Simulation summary

| Crystal | Symmetry | Case | Theory | Smallest-magnitude principal component of the carbon-13 HFC tensor [MHz] | Intermediate-magnitude principal value of the ¹³C hyperfine tensor [MHz] | ¹³C hyperfine tensor eigenvalue with the largest absolute value [MHz] | Core-polarization correction to the ¹³C Fermi-contact hyperfine coupling [MHz] |
|---|---|---|---|---|---|---|---|
| 3C-SiC | - | (V_{C} + V_{Si}) complex, 3C polytype, charge -1, spin 1/2, about Cs symmetry, nucleus: C with 4 Si at 1.88 to 1.91 Å, 2.94 Å from the atom with the most spin | HSE | 11.9 | 12.2 | 22.1 | -3.21 |
| C | Fd-3m | point defect F_{C}, charge +2, spin 1/2, about C3v symmetry, nucleus: C with 4 C at 1.53 to 1.55 Å, 2.53 Å from the atom with the most spin, mean of 3 alike, the higher in isotropic coupling's size of 2 such | HSE | 8.91 | 9.91 | 11.9 | -0.23 |